compound  symmetry  system  functional  ionization potential [eV]
NiAs-type MgPo (20-23)  P63/mmc  -  r2SCAN+rVV10  4.8
rhombohedral MgTl2Se2 (0001)  R-3m  -  r2SCAN+rVV10  4.1
orthorhombic Zn2MgO3 (130)  Immm  -  r2SCAN meta-GGA  5.1
BaPt(CN)4  P4/mcc  (101) surface  r2SCAN+rVV10  6.4
wolframite-type VFeO4 (010)  P2/c  -  r2SCAN+U  7.0
rhombohedral SnBiTe3 (0001)  R-3  -  r2SCAN+rVV10  5.2
CuPt-ordered Ga0.5Al0.5As (11-20)  R3m  -  r2SCAN meta-GGA  5.4
tetragonal BiTeF (101)  P4/nmm  -  r2SCAN meta-GGA  5.9
rhombohedral BeSi2S (11-20)  R3m  -  r2SCAN meta-GGA  5.1
Rb6ZnTl6Ge6  R-3  (11-20) surface  DFT (PBEsol)  1.9
monoclinic ordered Sr0.5Ca0.5O2 (100)  C2/m  -  r2SCAN meta-GGA  5.3
cubic ordered Ba0.5Sr0.5O (100)  Fd-3m  -  r2SCAN+rVV10  3.5
orthorhombic BiY2Ca7LiS4F16 (010)  Cmmm  -  r2SCAN+rVV10  4.7
orthorhombic AlMgSiAs3 (310)  C2221  -  r2SCAN meta-GGA  5.5
rhombohedral Pd3ZnO7 (0001)  R-3  -  r2SCAN meta-GGA  7.3
hexagonal AgBaP (10-12)  P63/mmc  -  r2SCAN+rVV10  3.1
monoclinic TiNiNa2O4 (10-1)  P2/c  -  r2SCAN+U  4.7
rhombohedral GaAuO2 (01-12)  R-3m  -  r2SCAN meta-GGA  4.9
trigonal ordered CuMg2.5Cd1.5I9 (0001)  P321  -  r2SCAN+rVV10  5.9
orthorhombic NOBF4 (001)  P212121  -  r2SCAN+rVV10  9.6
zinc-blende BP (110)  -  -  r2SCAN meta-GGA  5.7
monoclinic MoPb3O6 (001)  C2/c  -  r2SCAN meta-GGA  6.0
trigonal GaZnON (11-20)  P3m1  -  r2SCAN meta-GGA  5.9
Lu4Zr3O12  P-1  (111) surface  r2SCAN meta-GGA  6.3
monoclinic TaLaCa2O6 (100)  P21  -  r2SCAN meta-GGA  5.8
monoclinic WO3 (001)  P21/c  -  r2SCAN+U  8.1
Cu2Ta4O11  C2/c  (10-1) surface  r2SCAN+U  6.5
orthorhombic MoBe2O4 (011)  Pnma  -  r2SCAN meta-GGA  4.7
rhombohedral VCu2Te2 (10-11)  R-3m  -  r2SCAN+rVV10  4.6
rhombohedral Ge3Se2I2 (0001)  R-3m  -  r2SCAN+rVV10  5.2
monoclinic Au2SbAsTe2 (110)  P21/c  -  r2SCAN meta-GGA  5.0
tetragonal Be2LiNa2F7 (101)  P-421m  -  r2SCAN meta-GGA  8.4